First-principles data

According to transition-state theory on optB88-vdW//r2SCAN+rVV10, the reaction Mo(CO)5* + H2 → Mo(CO)4(H2)* + CO on TiN(111), with a full layer of O in the places of the next N, and H on one O in three, carrying the product of Mo(CO)6 → Mo(CO)5* + CO (at a gas pressure of 10 Pa, in a 0.93 nm² simulation cell) (remark: not checked against measurements; the ligand could probably leave far faster unaided; the precursor's own reaction is doubtful; the saddle may be that of another motion) has a log10 of the rate constant of the reaction from the adsorbed state in s⁻¹ (250 °C) of 3.1. According to HSE06 ΔSCF on r2SCAN geometries, Pt on Ga's site in InGaZnO4 (P2/m) (Ga and Zn ordered in rows, charge -1, atom: O with 2 Zn at 1.89 Å and 1 Ga at 1.90 Å, 2.7 Å from the defect) (remark: such values missed their lab check) has a core-level O 1s binding-energy shift (relative to the same site in the perfect crystal) of -1.49 eV and a core-level O 1s binding-energy shift (relative to the mean over O's sites in the perfect crystal) of -1.43 eV. According to RPBE-D3//r2SCAN+rVV10, EtI adsorbed on 4H-SiC(0001), with one OH on each top Si atom (intact molecule, surface coverage 1.02 nm^-2) (remark: not checked against measurements; an idealized termination) has an adsorption energy (negative if bound) of -0.36 eV. At the transition-state theory on r2SCAN+rVV10 level, a single Cu adatom on Ir(111) (remark: this method missed its lab check on barriers; only a scale, as the barrier is under 3 kT) shows a rate per path of hopping in the easiest direction (400 °C) of 1.3e+11 s⁻¹. According to r2SCAN meta-GGA, the 99 O atoms in amorphous phase of In-Ga-Zn-O with 2:1:1 cation stoichiometry (non-defective cell, melt-quench realization 5) (remark: not checked against measurements; a learned potential made the glass) has a mean initial-state O 1s binding-energy shift (of the 5 bonded to 3 In and 1 Zn, relative to the mean of all) of 0.27 eV, a mean initial-state O 1s binding-energy shift (of the 6 bonded to 4 In, relative to the mean of all) of 0.15 eV, a mean initial-state O 1s binding-energy shift (of the 11 bonded to 1 In and 2 Ga, relative to the mean of all) of 0.30 eV, a mean initial-state O 1s binding-energy shift (of the 15 bonded to 1 In, 1 Ga and 1 Zn, relative to the mean of all) of -0.14 eV and a mean initial-state O 1s binding-energy shift (of the 6 bonded to 1 In, 1 Ga and 2 Zn, relative to the mean of all) of 0.09 eV. According to ωB97M-V//ωB97X-D3(BJ), loss of Cl⁻ from gaseous RhCl2(OH)⁻ to give RhCl(OH) (remark: not checked against measurements) has a dissociation energy at 0 K of 2.37 eV. At the DFT-LDA level, the polar o-phase of ZrO2 (space group Pca2_1) doped with Ta at 12.5% of cation sites and charge-balanced by vacancies on 3.12% of cation sites (no applied stress, one SQS realization with cell contents Zr27Ta4O64) (remark: not checked against measurements) shows a Hill bulk modulus of 208 GPa and a Hill shear modulus of 102 GPa. At the HSE06 hybrid DFT level, a chlorine interstitial (Cl_i) in 2H-MoS2 shows a distance from the Cl atom to its nearest neighbour, S (charge +1) of 1.91 Å and a distance from the Cl atom to its nearest neighbour, S (charge -1) of 2.62 Å. At the r2SCAN meta-GGA level, the bound vacancy–phosphorus pair in Ru (P6_3/mmc) (P adjacent to 12 Ru) shows a vibrational energy ħω of P in the fixed host (lowest of three modes) of 12 meV, a vibrational energy ħω of P in the fixed host (middle of three modes) of 12 meV and a vibrational energy ħω of P in the fixed host (highest of three modes) of 19 meV. According to DFT (PBEsol), Sn-substituted perovskite CaTiO3 (3 Sn on Ti sites per 8 formula units) (one quasi-random atomic arrangement, lattice vectors frozen at their stress-free values, symmetry P1, pseudo-cubic axes a, b, c from shortest to longest, one domain at 0 K) (remark: the same calculation in r2SCAN+rVV10 missed its lab check; seems to include a switch that may be irreversible; the cell is polar, so this may be a frozen ferroelectric's response; r2SCAN+rVV10 overestimates undoped CaTiO3's permittivity) has a permittivity between fields of ±1 MV/cm (along b) of 133, a polarization induced by 1 MV/cm (along b, in the stiffer sense) of 8.30 μC/cm², an energy density stored at 1 MV/cm (along b, in the stiffer sense) of 3.02 J/cm³, a polarization induced by 1 MV/cm (along b, in the softer sense) of 15.11 μC/cm² and an energy density stored at 1 MV/cm (along b, in the softer sense) of 4.96 J/cm³. According to ωB97M-V//ωB97X-D3(BJ), the gas-phase dissociative electron attachment e⁻ + GeCl(NH2) → Ge(NH2)⁻ + Cl (remark: not checked against measurements) has a thermochemical threshold energy at 0 K of 4.04 eV. According to optB86b-vdW, a bilayer of α-In2Se3 (fourfold side down) on α-In2Se3 (fourfold side up) sliding from AcBbA BcCaB to AcBbA CaAbC stacking (under a vertical pressure of 4 GPa, sites lettered from the bottom, anions in capitals) (remark: not checked against measurements; a layer's own planes slip at some shifts, so it may keep its form only by symmetry) has a lattice constant (fixed at the lone layer's) of 4.047 Å, a change in the electrostatic potential step (vacuum above minus below) of 36.1 mV and a switchable 2D polarization (half the magnitude of the change in the vertical dipole per area) of 0.160 pC/m.